Simulation summary

formula  symmetry  functional  a-axis resistivity at 300 K [micro-ohm cm]  resistivity ρb at T = 300 K [micro-ohm cm]  resistivity parallel to c at 300 K [micro-ohm cm]
RhYGe  #62  r2SCAN  76  36  52
RuHoSi  #62  r2SCAN  150  46  71